Compound, Case, Theory, Remark, Result
"native oxide of molybdenum, modeled as amorphous MoO₃ with 4.1 OH per nm²", "reaction Mo(C6H6)2 → C12H11Mo* + H* (by C-H scission, and then H2O leaves to the gas, taking the surface's OH with it), 1.46 nm² cell, gas at 10 Pa", transition-state theory on rev-vdW-DF2//r²SCAN+rVV10, this method missed its lab check on sticking probabilities; a higher saddle may lie on the way; a lower path may exist; a structure isn't fully relaxed; its electronic state is in doubt; one patch of a glass that a learned potential made; other bonds change too; the path was followed in a higher electronic state, Arrhenius E_a of the reaction from the adsorbed state at 250 °C 1.21 eV; log10(k/s⁻¹) from the adsorbed state at 250 °C 3.8; log10(k_rev/s⁻¹) at 250 °C 9.9; decadic logarithm of the reaction probability per incident molecule at 250 °C 0.0
amorphous HfO₂ with 6.7×10¹⁴ OH/cm², "reaction O-H* + HfCl4 → O-HfCl3* + HCl at a full inhibitor layer of 1-hexyne (bound by BuCCH + OH* → C6H9* + H2O; 5.0 per nm²), less one molecule per cell,, 1.19 nm² cell, gas at 10 Pa", transition-state theory on rev-vdW-DF2//r²SCAN+rVV10, "not checked against measurements; from a constrained structure, not a true saddle; one patch of a glass that a learned potential made; the true top may be higher; with estimated vibrations", Arrhenius E_a of the reaction from the adsorbed state at 250 °C 0.40 eV; log10(k/s⁻¹) from the adsorbed state at 250 °C 7.6; decadic logarithm of the reaction probability per incident molecule at 250 °C -5.1
bare Cu(111), "reaction [C4H9S]* + HfCp(OMe)3 → OMe* + [C4H9S]Hf(C5H5)(OMe)2 (HfCp(OMe)3 = (cyclopentadienyl)trimethoxohafnium) at a full inhibitor layer of butanethiol (bound by BuSH → C4H9S* + ½ H2; 6.1 per nm²), less one molecule per cell,, 1.48 nm² cell, gas at 10 Pa", transition-state theory on r²SCAN+rVV10, "not checked against measurements; from a constrained structure, not a true saddle; with estimated vibrations", Arrhenius E_a of the reaction from the adsorbed state at 250 °C 3.04 eV; log10 of the attempt frequency for reaction from the adsorbed state in s⁻¹ at 250 °C 10.5; log10(k/s⁻¹) from the adsorbed state at 250 °C -18.8; decadic logarithm of the reaction probability per incident molecule at 250 °C -30.3
bare rhodium(111), "reaction [C4H9S]* + Hf(NMe2)4 → NMe2* + [C4H9S]Hf(NMe2)3 (Hf(NMe2)4 = tetrakis(dimethylamido)hafnium) at a full inhibitor layer of butanethiol (bound by BuSH → C4H9S* + ½ H2; 7.0 per nm²), 0.99 nm² cell, gas at 10 Pa", transition-state theory on rev-vdW-DF2//r²SCAN+rVV10, "not checked against measurements; a surface atom is drawn up, over an unknown barrier; an inhibitor lifts off the surface, over an unknown barrier; from a constrained structure, not a true saddle; its electronic state is in doubt; r2SCAN+rVV10's magnetism here may be an artefact; with estimated vibrations", Arrhenius E_a of the reaction from the adsorbed state at 250 °C 3.56 eV; log10(k/s⁻¹) from the adsorbed state at 250 °C -25.9; decadic logarithm of the reaction probability per incident molecule at 250 °C -41.9
"Co native oxide surface model: wurtzite CoO(0001), 5.7 OH/nm², all bridging", "reaction O-H* + MoO2Cl2 → O-MoO2Cl* + HCl at a full inhibitor layer of butylphosphonic acid (bound by BuPO3H2 → PC4H10O3* + H*; 2.8 per nm²), less one molecule per cell,, 1.40 nm² cell, gas at 10 Pa", transition-state theory on optB88-vdW//r²SCAN+rVV10, not checked against measurements; this method nearly closes the oxide's gap; with estimated vibrations, Arrhenius E_a of the reaction from the adsorbed state at 400 °C 0.73 eV; log10(k/s⁻¹) from the adsorbed state at 400 °C 7.0; log10(k_rev/s⁻¹) at 400 °C 11.3; decadic logarithm of the reaction probability per incident molecule at 400 °C 0.0
clean CoSi₂(111) surface with Si-Co-Si trilayer termination, "reaction MoCl5 → MoCl4* + Cl* at a full inhibitor layer of aniline (bound by aniline → C6H6N* + H*; 3.6 per nm²), less one molecule per cell,, 1.10 nm² cell, gas at 10 Pa", transition-state theory on r²SCAN+rVV10, "not checked against measurements; from a constrained structure, not a true saddle; with estimated vibrations", Arrhenius E_a of the reaction from the adsorbed state at 400 °C 0.70 eV; log10 of the attempt frequency for reaction from the adsorbed state in s⁻¹ at 400 °C 13.2; log10(k/s⁻¹) from the adsorbed state at 400 °C 7.9; log10(k_rev/s⁻¹) at 400 °C 1.5; decadic logarithm of the reaction probability per incident molecule at 400 °C 0.0
bare ruthenium(0001), "reaction C8H10N* + H2 → PhNMe2 + H* at a full inhibitor layer of N,N-dimethylaniline (bound by PhNMe2 → C8H10N* + ½ H2; 1.9 per nm²), 1.57 nm² cell, gas at 10 Pa", transition-state theory on optB88-vdW//r²SCAN+rVV10, r2SCAN+rVV10 missed its lab check on layers' densities and losses; a lower path may exist; the saddle may be that of another motion, Arrhenius E_a of the reaction from the adsorbed state at 250 °C 0.51 eV; log10(k/s⁻¹) from the adsorbed state at 250 °C 7.0; log10(k_rev/s⁻¹) at 250 °C 4.3; decadic logarithm of the reaction probability per incident molecule at 250 °C -9.2
bare TiN(100), "reaction LaCp3 → C15H14La* + H* (by C-H scission, on the surface's metal atoms; LaCp3 = tris(cyclopentadienyl)lanthanum) at a full inhibitor layer of aniline (bound by aniline → C6H6N* + ½ H2; 4.5 per nm²), less one molecule per cell,, 1.78 nm² cell, gas at 10 Pa", transition-state theory on optB88-vdW//r²SCAN+rVV10, not checked against measurements; with estimated vibrations, Arrhenius E_a of the reaction from the adsorbed state at 250 °C 0.90 eV; log10(k/s⁻¹) from the adsorbed state at 250 °C 4.0; decadic logarithm of the reaction probability per incident molecule at 250 °C -3.1
amorphous Al2O3 with 7.2 OH per nm², "reaction [C8H17O3P]H* + MoO2Cl2 → [C8H17O3P]MoO2Cl* + HCl at a full inhibitor layer of octylphosphonic acid (bound by OctPO3H2 → OctPO3H2*; 4.5 per nm²), 1.11 nm² cell, gas at 10 Pa", transition-state theory on r²SCAN+rVV10, "not checked against measurements; from a constrained structure, not a true saddle; one patch of a glass that a learned potential made; the constraint may raise the top; the products lie above the transition state; the reference layer relaxed to a lower form; the slab has a lower form; with estimated vibrations", Arrhenius E_a of the reaction from the adsorbed state at 400 °C 1.25 eV; log10 of the attempt frequency for reaction from the adsorbed state in s⁻¹ at 400 °C 12.4; log10(k/s⁻¹) from the adsorbed state at 400 °C 3.0; decadic logarithm of the reaction probability per incident molecule at 400 °C -11.8
a-Si₃N₄ surface bearing 4.3 NH₂ groups and 4.3 NH groups per nm², "reaction N-H* + HfCl4 → N-HfCl3* + HCl at a full inhibitor layer of (3-aminopropyl)triethoxysilane (bound by APTES → SiC9H22NO3* + H*; 1.7 per nm²), 1.16 nm² cell, gas at 10 Pa", transition-state theory on optB88-vdW//r²SCAN+rVV10, not checked against measurements; its edge-sharing tetrahedra may be unusually reactive; one patch of a glass that a learned potential made; the reference layer relaxed to a lower form; the slab has a lower form; with estimated vibrations, Arrhenius E_a of the reaction from the adsorbed state at 250 °C 1.30 eV; log10(k/s⁻¹) from the adsorbed state at 250 °C 0.6; decadic logarithm of the reaction probability per incident molecule at 250 °C -0.8
bare tungsten(110), "reaction MoO2(acac)2 → C10H13MoO6* + H* (by C-H scission; MoO2(acac)2 = bis(acetylacetonato)dioxomolybdenum) at a full inhibitor layer of acetic acid (bound by AcOH → C2H3O2* + ½ H2; 7.4 per nm²), 1.48 nm² cell, gas at 10 Pa", transition-state theory on r²SCAN+rVV10, "not checked against measurements; from a constrained structure, not a true saddle; the inhibitors move aside, over an unknown barrier; with estimated vibrations", Arrhenius E_a of the reaction from the adsorbed state at 250 °C 3.55 eV; log10 of the attempt frequency for reaction from the adsorbed state in s⁻¹ at 250 °C 8.8; log10(k/s⁻¹) from the adsorbed state at 250 °C -25.5; decadic logarithm of the reaction probability per incident molecule at 250 °C -37.3
hydroxylated (0001) face of hexagonal wurtzite ZnO with OH in bridging positions at 5.6 groups per nm², "reaction Hf(NMe2)4 → Hf(NMe2)3* + NMe2* (Hf(NMe2)4 = tetrakis(dimethylamido)hafnium) at a full inhibitor layer of (dimethylamino)trimethylsilane (bound by SiMe3(NMe2) + H* → SiC3H9* + C2H7N; 2.8 per nm²), 1.44 nm² cell, gas at 10 Pa", transition-state theory on rev-vdW-DF2//r²SCAN+rVV10, not checked against measurements; an unconfirmed saddle; the polar slab has an unscreened field; with estimated vibrations, "Arrhenius E_a of the reaction from the adsorbed state at 250 °C 2.69 eV; log10(k/s⁻¹) from the adsorbed state at 250 °C -18.3; log₁₀ of the forward reaction rate per surface site (s⁻¹) at 250 °C, back reaction ignored -29.6"